Within PBEsol, with HSE06's band energies, rhombohedral CsPrS$_2$ in R$\bar{3}$m, no. 166 is found to have a momentum relaxation time of electrons of 13 fs, an electron mobility from full matrix elements, along the best axis of 50 cm²/(V s), a size of the Seebeck coefficient with 10¹⁸ electrons per cm³, by that model of 480 μV/K, an electrons' density-of-states mass on HSE06's bands of 1.22 mₑ, a momentum relaxation time of holes of 7 fs and a hole mobility along c, where the crystal is tetragonal, trigonal or hexagonal of 5 cm²/(V s).